Simulation summary

When Pd6AuTe in Fm-3m is calculated with r²SCAN, the shear modulus is 32.9 GPa, the Young's modulus is 92.5 GPa, the Poisson ratio is 0.40, the density is 12.5 g/cm³, the hydrostatic bulk modulus is 162 GPa and the universal anisotropy index is 2.2.

When VSn₂ in Fddd is calculated with r²SCAN, the interband ε2 (0.5 eV) is 62, the interband ε2 (0.75 eV) is 40, the interband ε2 (1 eV) is 32, the interband ε2 (1.25 eV) is 29, the interband ε2 (1.5 eV) is 29 and the interband ε2 (2 eV) is 26.

We ran r²SCAN on AgRh₂S₄ in Fd-3m and found that its unscreened plasma energy of free electrons is 1.90 eV, its lowest plasmon is 20.12 eV, its sunlight absorbed by an opaque piece is 62 %, its daylight through a 10 nm film is 35 % and its mean interband ε2 from 800 to 2500 nm is 7.1.

When V₂Ni₆Rh in C2/m is calculated with r²SCAN, the interband ε2 (3 eV) is 19 and the interband ε2 (5 eV) is 6.5.

We ran HSE06 on monoclinic cobalt metagermanate and found that its calculated band gap is 2.9 eV.

When K4Pa3Si4O17 in C2/m is calculated with r²SCAN, the mean Bader charge (K) is 0.90 e, the mean Bader charge (Pa) is 2.96 e, the mean Bader charge (Si) is 3.31 e and the mean Bader charge (O) is -1.51 e.

When PdCu4Sb in F-43m is calculated with r²SCAN, the interband ε2 (0.5 eV) is 118, the interband ε2 (0.75 eV) is 39, the interband ε2 (1 eV) is 33, the interband ε2 (1.25 eV) is 26, the interband ε2 (1.5 eV) is 23 and the interband ε2 (2 eV) is 22.

We ran r²SCAN on Ta2ZnGa2Al3 in P-4m2 and found that its colour CIELAB (L*) is 74, its colour CIELAB (a*) is 2, its colour CIELAB (b*) is -3 and its colour CIELAB (C*) is 4.

We ran r2SCAN+rVV10 on Co₂TaTe₆ in C2/m and found that its reflectance (450 nm) is 43 %, its reflectance (550 nm) is 45 %, its reflectance (633 nm) is 48 % and its reflectance (650 nm) is 49 %.

When Li₄PbPtO₆ in C2 is calculated with r²SCAN, the volume is 10 Å³ per atom.

We ran r²SCAN on Mn₂Au₈Ga in C2/m and found that its mean Bader basin volume (Mn) is 11.1 Å³, its mean Bader basin volume (Au) is 18.9 Å³ and its mean Bader basin volume (Ga) is 13.0 Å³.

When Y2Ni3Si in P63/mmc is calculated with r²SCAN, the mean Bader basin volume (Y) is 14.4 Å³, the mean Bader basin volume (Ni) is 15.6 Å³ and the mean Bader basin volume (Si) is 17.2 Å³.

We ran r²SCAN on TiNbMn in I4mm and found that its bulk modulus is 179 GPa.

When La2Se3 in Pnma is calculated with r2SCAN+rVV10, the bulk modulus is 65 GPa.

When SrZnAl in Pnma is calculated with r²SCAN, the mean Bader charge (Sr) is 1.29 e, the mean Bader charge (Zn) is -1.04 e and the mean Bader charge (Al) is -0.25 e.

When LiAg₂Br₂Cl in Cmc2₁ is calculated with r2SCAN+rVV10, the nearest neighbours (Li–Cl) is 2.32 Å, the nearest neighbours (Li–Br) is 2.50 Å and the nearest neighbours (Ag–Cl) is 2.57 Å.